formula; symmetry; system; method; theoretical direct gap E_g,dir [eV]
rhombohedral KClF2; R-3m, #166; -; HSE06; 5.367
ZrPbF6; -; (110) thin film, ca. 9 Å thick; HSE03; 6.561